Within HSE06, the O$_\text{i}$–Si$_\text{C}$ complex in 4H-SiC (global-minimum configuration found for each charge state) (remark: not checked against measurements) is found to have a relaxation volume (charge 0) of 22.5 Å³, a slope of the formation energy with tensile biaxial strain in the (001) plane (charge 0) of -642 meV/%, a slope of the formation energy with tensile strain under uniaxial stress along [100] (charge 0, minimum over orientations) of -317 meV/% and a slope of the formation energy with tensile strain under uniaxial stress along [100] (charge 0, maximum over orientations) of -173 meV/%.
Within rev-vdW-DF2//r2SCAN+rVV10, Zr(NMe2)4 adsorbed on β-Si3N4(0001) with 6.0 OH and 6.0 NH per nm² (molecularly adsorbed at 0.67 per nm²) (remark: not checked against measurements; the surface is metastable, as it has a lower form; at best metastable, as a reacted form is lower in r2SCAN+rVV10) is found to have an adsorption energy (negative if bound) of -0.91 eV.
The Ir$_\text{Al}$ defect in α-Al$_{2}$O$_{3}$ (charge +2, spin 1, about C1 symmetry, nucleus: O with 3 Al at 1.88 to 2.04 Å and 1 Ir at 1.93 Å, 1.93 Å from the atom with the most spin) was studied in r2SCAN on HSE06 geometries (remark: in a test radical the isotropic part was over 25% off the all-electron value), where its isotropic ¹⁷O hyperfine coupling a equals -9.77 MHz and its axial ¹⁷O hyperfine coupling b (A∥ = a + 2b) equals -11.2 MHz.
An Al atom (in C3H8AlO2; bonded to 2 O, and to 2 O of the surface) of the adsorbed product of the step O-AlMe(OiPr)* + H2O → O-Al(OH)(OiPr)* + CH4 (earlier: AlMe2(OiPr) monomer binds at O-H and loses Me as CH4) on hydroxylated hexagonal La2O3(0001), with 10.0 OH per nm² (coverage 0.83 per nm²) was studied in r2SCAN ΔSCF on r2SCAN+rVV10 geometries (remark: not checked against measurements; one of several forms of this termination; the surface is metastable, as it has a lower form; the product may have lower forms), where its initial-state part of the Al 2p3/2 shift (relative to Al bonded to O and 2 C in gaseous AlMe2(OiPr)) equals -1.22 eV.